DFT results

PET-OMat-S (machine-learned potential) run on orthorhombic GaInAg2Sr (Imm2, No. 44), (010) surface, 8.9 Å film finished: specific surface energy = 0.64 J m-2
HSE06 run on FrRbO4 (C2/m), (010) surface, 4.3 Å film (remark: doubtful: it includes the strain energy of another functional's geometry) finished: specific surface energy = 0.15 J m-2
PET-OMat-S (machine-learned potential) run on rhombohedral GaCuPdLa (R3m, No. 160), (11-20) surface, 4.3 Å film finished: specific surface energy = 0.99 J m-2
PBEsol run on TiNb2Sn (F-43m), (110) surface, 9.3 Å film finished: specific surface energy = 1.87 J m-2